Calculated properties

Calculations on the gas-phase dissociative electron attachment e⁻ + SiHFBrI → SiHFI⁻ + Br with r2SCAN-D4//ωB97X-D3(BJ) (remark: not checked against measurements) yield a minimum energy thermochemically required for the reaction at 0 K of 1.74 eV. Calculations on the gas-phase dissociative ionization e⁻ + BMe3(NCMe) → BMe2(NCMe) + CH3⁺ + 2 e⁻ (NCMe: acetonitrile) with PBE0-D3(BJ)//ωB97X-D3(BJ) (remark: not checked against measurements) yield a minimum energy thermochemically required for the reaction at 0 K of 12.44 eV. Calculations on the gas-phase dissociative electron attachment e⁻ + Zn(OH) → Zn + OH⁻ with r2SCAN-D4//ωB97X-D3(BJ) (remark: not checked against measurements) yield a minimum energy thermochemically required for the reaction at 0 K of 0.32 eV. With r2SCAN-D4//ωB97X-D3(BJ), we obtain for the gas-phase DEA channel SbH2(CH=CH2) + e⁻ → C2H3⁻ + SbH2 (remark: not checked against measurements) a minimum energy thermochemically required for the reaction at 0 K of 2.04 eV. Calculations on the ionizing electron–RuCl2(CO)4 collision in the gas phase that yields the RuCl2(CO)3 cation, a neutral CO fragment and 2 free electrons with ωB97M-V//ωB97X-D3(BJ) (remark: not checked against measurements) yield a minimum energy thermochemically required for the reaction at 0 K of 10.48 eV. Calculations on the gas-phase dissociative electron attachment e⁻ + GaH(OMe) → Ga(OMe) + H⁻ with r2SCAN-D4//ωB97X-D3(BJ) (remark: not checked against measurements) yield a minimum energy thermochemically required for the reaction at 0 K of 0.51 eV. With r2SCAN-D4//ωB97X-D3(BJ), we obtain for the gas-phase dissociative ionization e⁻ + InMe3(py) → InMe3⁺ + pyridine + 2 e⁻ (py: pyridine) (remark: not checked against measurements) a minimum energy thermochemically required for the reaction at 0 K of 8.53 eV. With r2SCAN-D4//ωB97X-D3(BJ), we obtain for dissociative electron attachment to gas-phase IrBr4 yielding Br⁻ and IrBr3 (remark: not checked against measurements; a ground state's spin is unsure) a minimum energy thermochemically required for the reaction at 0 K of -1.24 eV. Calculations on the gas-phase dissociative electron attachment e⁻ + MoCpCl(CO)2 → MoCpCl(CO)⁻ + CO with PBE0-D3(BJ)//ωB97X-D3(BJ) (remark: not checked against measurements; a ground state's spin is unsure) yield a minimum energy thermochemically required for the reaction at 0 K of 0.14 eV. Calculations on the gas-phase dissociative electron attachment e⁻ + TaCl4(SMe) → TaCl4⁻ + SMe with B2GP-PLYP-D3(BJ)//ωB97X-D3(BJ) (remark: not checked against measurements; a ground state's spin is unsure) yield a minimum energy thermochemically required for the reaction at 0 K of 1.19 eV. Calculations on electron attachment to an isolated CF3CH2CH3 molecule with dissociation into neutral CF3CH2 and the CH3⁻ anion (parent molecule: 1,1,1-trifluoropropane) with CCSD(T)//ωB97X-D3(BJ) (remark: not checked against measurements) yield a minimum energy thermochemically required for the reaction at 0 K of 3.92 eV. With ωB97M-V//ωB97X-D3(BJ), we obtain for the gas-phase dissociative electron attachment e⁻ + ZrEtCl → ZrEt + Cl⁻ (remark: not checked against measurements; a ground state's spin is unsure) a minimum energy thermochemically required for the reaction at 0 K of 1.68 eV. With CCSD(T)//ωB97X-D3(BJ), we obtain for the dipolar dissociation (DD) channel e⁻ + TeO2Cl2 → O⁻ + [TeOCl2]⁺ + e⁻ (gas phase) (remark: not checked against measurements) a minimum energy thermochemically required for the reaction at 0 K of 11.14 eV. With PBE0-D3(BJ)//ωB97X-D3(BJ), we obtain for the gas-phase ion-pair formation e⁻ + Hdmap → dmap⁺ (rearranged) + H⁻ + e⁻ (parent molecule: 1-dimethylamino-2-propanol, dmap: 1-dimethylamino-2-propoxyl radical) (remark: not checked against measurements) a minimum energy thermochemically required for the reaction at 0 K of 8.59 eV. With ωB97M-V//ωB97X-D3(BJ), we obtain for the process CO(OH)2(g) + e⁻ → HOCO2⁺(g, rearranged) + H(g) + 2e⁻ (parent molecule: carbonic acid) (remark: a structure keeps a stray imaginary mode) a minimum energy thermochemically required for the reaction at 0 K of 16.01 eV. Calculations on dissociative electron ionisation of an isolated PtO3 molecule into PtO2⁺, atomic oxygen and 2 outgoing electrons with ωB97M-V//ωB97X-D3(BJ) (remark: not checked against measurements; unsure, as CCSD(T) disagrees; spin-contaminated) yield a minimum energy thermochemically required for the reaction at 0 K of 13.65 eV. Calculations on the gas-phase dissociative ionization e⁻ + BMe(OtBu) → BMe + OtBu⁺ (rearranged) + 2 e⁻ with PBE0-D3(BJ)//ωB97X-D3(BJ) (remark: not checked against measurements) yield a minimum energy thermochemically required for the reaction at 0 K of 10.80 eV. With r2SCAN-D4//ωB97X-D3(BJ), we obtain for the dipolar dissociation (DD) channel e⁻ + BClI2 → I⁻ + [BClI]⁺ + e⁻ (gas phase) (remark: not checked against measurements) a minimum energy thermochemically required for the reaction at 0 K of 7.39 eV. With B2GP-PLYP-D3(BJ)//ωB97X-D3(BJ), we obtain for the gas-phase dissociative ionization e⁻ + Ru(chd)(CO)2 → Ru(chd)(CO)⁺ + CO + 2 e⁻ (chd: 1,3-cyclohexadiene) (remark: not checked against measurements) a minimum energy thermochemically required for the reaction at 0 K of 8.98 eV. Calculations on the gas-phase dissociative ionization e⁻ + As(OEt) → As⁺ + OEt + 2 e⁻ with B2GP-PLYP-D3(BJ)//ωB97X-D3(BJ) (remark: not checked against measurements; an atom's spin-orbit lowering may be too small; a structure keeps a stray imaginary mode) yield a minimum energy thermochemically required for the reaction at 0 K of 12.42 eV. With PBE0-D3(BJ)//ωB97X-D3(BJ), we obtain for the gas-phase dissociative ionization e⁻ + AlCl2(NHtBu) → AlCl2⁺ + NHtBu + 2 e⁻ (remark: not checked against measurements) a minimum energy thermochemically required for the reaction at 0 K of 12.02 eV. Calculations on the gas-phase dissociative electron attachment e⁻ + YCl3(NCMe) → YCl2(NCMe) + Cl⁻ (NCMe: acetonitrile) with PBE0-D3(BJ)//ωB97X-D3(BJ) (remark: not checked against measurements) yield a minimum energy thermochemically required for the reaction at 0 K of 1.49 eV. With B2GP-PLYP-D3(BJ)//ωB97X-D3(BJ), we obtain for dissociative electron attachment to gas-phase MoCl2Br3 yielding Cl⁻ and MoClBr3 (remark: not checked against measurements) a minimum energy thermochemically required for the reaction at 0 K of -1.47 eV. With PBE0-D3(BJ)//ωB97X-D3(BJ), we obtain for the gas-phase dissociative electron attachment e⁻ + TeMe(NCO) → Te(NCO) + CH3⁻ (remark: not checked against measurements) a minimum energy thermochemically required for the reaction at 0 K of 2.30 eV. With PBE0-D3(BJ)//ωB97X-D3(BJ), we obtain for the gas-phase dissociative electron attachment e⁻ + MoCl5(SMe2) → MoCl4(SMe2)⁻ + Cl (remark: not checked against measurements) a minimum energy thermochemically required for the reaction at 0 K of -0.88 eV. With PBE0-D3(BJ)//ωB97X-D3(BJ), we obtain for the gas-phase ion-pair formation e⁻ + SiPh → Si⁺ + Ph⁻ + e⁻ (remark: not checked against measurements) a minimum energy thermochemically required for the reaction at 0 K of 10.81 eV. With PBE0-D3(BJ)//ωB97X-D3(BJ), we obtain for the gas-phase dissociative ionization e⁻ + GeCl2(NMe3) → GeCl(NMe3)⁺ + Cl + 2 e⁻ (remark: not checked against measurements) a minimum energy thermochemically required for the reaction at 0 K of 10.15 eV. With ωB97M-V//ωB97X-D3(BJ), we obtain for gas-phase dissociative attachment (e + PH(NH2) → NH2 + PH⁻) (remark: not checked against measurements; a structure keeps a stray imaginary mode) a minimum energy thermochemically required for the reaction at 0 K of 2.37 eV. With B2GP-PLYP-D3(BJ)//ωB97X-D3(BJ), we obtain for the gas-phase dissociative ionization e⁻ + GeOBr2 → GeBr2 + O⁺ + 2 e⁻ (remark: not checked against measurements) a minimum energy thermochemically required for the reaction at 0 K of 17.08 eV. Calculations on the gas-phase ion-pair formation e⁻ + BrF → Br⁺ + F⁻ + e⁻ with ωB97M-V//ωB97X-D3(BJ) (remark: not checked against measurements) yield a minimum energy thermochemically required for the reaction at 0 K of 10.86 eV. Calculations on the gas-phase dissociative ionization e⁻ + Si(OEt)2 → Si(OEt)⁺ + OEt + 2 e⁻ with CCSD(T)//ωB97X-D3(BJ) (remark: not checked against measurements; a structure keeps a stray imaginary mode) yield a minimum energy thermochemically required for the reaction at 0 K of 10.91 eV. With r2SCAN-D4//ωB97X-D3(BJ), we obtain for the gas-phase ion-pair formation e⁻ + LuBr3 → LuBr2⁺ + Br⁻ + e⁻ (remark: not checked against measurements) a minimum energy thermochemically required for the reaction at 0 K of 8.17 eV.